- MgCdZnSe3 (Cm), neutral vacant selenium site (next to 2 Cd, 1 Mg and 1 Zn), 36-atom host supercell: AM05 calculated widest gap near the Fermi level 1.604 eV, calculated gap between filled and empty levels 1.604 eV
- CdSiP2 (cadmium silicon diphosphide) (I-42d), beryllium incorporated on the cadmium sublattice, 1/8 substitution: PBEsol lattice constant a 5.570 Å, lattice constant c 10.50 Å, mean distance from the doped site to its 4 nearest neighbours 2.285 Å, change in volume per atom -2.644 %
- Mn3Sn (Fm-3m): r²SCAN (remark: not the ground state) lattice constant a 6.383 Å, density 7.240 g/cm³, mean distance to the nearest neighbour 2.764 Å, mean distance from Sn to its 8 nearest neighbours 2.764 Å
- CrRh2Co(100) surface (I4/mmm), film thickness 7.4 Å: HSE12s density of states within about 0.2 eV of the Fermi level 0.385 states/eV per atom, spin polarisation near the Fermi level 31.00 %, largest spin moment on one atom 3.869 μB
- Ti3Cu4Ge2 (P-62m), (10-10) surface, 10.6 Å film: PBEsol calculated band gap 0.00 eV
- Rb2MgMnF6 (P4/mmm): r²SCAN (remark: not the ground state) formation energy -3.30 eV/atom
- Ag4ZnIn2 (C2/m), (100) surface, 5.8 Å film: r²SCAN surface energy 0.73 J/m2
- Sc3Rh(010) surface (Pnma), film thickness 8.4 Å: HSE12s (remark: doubtful: it includes the strain energy of another functional's geometry) surface energy 1.37 J/m2
- CrMn2Al (P4/mmm): PBEsol+DMFT largest lasting moment of a d shell in the paramagnet 2.923 μB, largest instantaneous moment of a d shell 3.298 μB
- HfNb11 (C2/m), neutral antisite hafnium on the niobium sublattice (site 2 of 5), 36-atom host supercell: HSE03 density of states within about 0.4 eV of the Fermi level 1.219 states/eV per atom
- Ti4Co (I4/m), (100) surface, 10.5 Å film: HISS calculated band gap 0.00 eV
- ScCuSSe (C2/m), (001) surface, 11.7 Å film: r²SCAN electron affinity 3.70 eV
- Ti4In9Hg (Pm), far pair: PET-MAD-S 1.6 (machine-learned potential) interaction energy of the pair (negative for attraction) 0.067 eV
- Zr2TaSe6, neutral Ta-on-Zr antisite in a sheet, 36-atom cell: r2SCAN+SOC density of states within about 0.4 eV of the Fermi level 0.392 states/eV per atom
- ordered InTe0.25S0.75 (Pm), germanium incorporated on the indium sublattice (site 3 of 4), 6.25% Ge doping: PBEsol (remark: doubtful: it relaxed to a cell whose proportions differ from the given one's by over 8%) net spin moment of the cell 0.440 μB, largest spin moment on one atom 0.060 μB
- Ru3Co2Ni2 (Cm), (010) surface, 3.9 Å film: BEEF-vdW density of states within about 0.2 eV of the Fermi level 1.502 states/eV per atom, spin polarisation near the Fermi level -16.55 %, largest spin moment on one atom 1.710 μB
- CoNi2Se4 (C2/m): HSE06 (remark: doubtful: it includes the strain energy of another functional's geometry) formation energy -0.27 eV/atom
- ordered MgSe0.25Te0.75(11-20) surface (R3m), film thickness 4.5 Å: PBEsol surface energy 0.33 J/m2
- Ti2PtNiCu2Al2 (P-4m2), tungsten incorporated on the titanium sublattice, 1/8 substitution: PBEsol substitution energy 1.97 eV
- Ba2Au3Si (Pmm2), silver incorporated on the gold sublattice (next to 2 Si), 1/12 substitution: LDA density of states within about 0.4 eV of the Fermi level 0.554 states/eV per atom
- NiAu2Zn3(101) surface (P4/mmm), film thickness 8.6 Å: WC (remark: doubtful: it includes the strain energy of another functional's geometry) surface energy 1.32 J/m2
- PbHfO3 (lead hafnium oxide) (R-3), (11-20) surface plane, film thickness 11.0 Å: HISS ionization potential 7.06 eV
- CaMg5Se6 (C2/m), neutral vacant magnesium site (site 3 of 3), 36 atoms per supercell, pure elements as reference: MACE-MPA-0 (machine-learned potential) formation energy 3.27 eV
- DyAsO4 (I41/amd): SOGGA calculated band gap 0.00 eV